DFT results

Ba3In2As3P (space group Cm) was studied in HSE06 hybrid DFT, where its energy of mixing from Ba3In2As4 and Ba3In2P4 in the C2/m structure equals 12.68 meV/atom. Ba3In2AsP3 (space group Cm) was studied in SG4 (remark: doubtful: it includes the strain energy of another functional's geometry), where its energy of mixing from Ba3In2As4 and Ba3In2P4 in the C2/m structure equals 12.62 meV/atom.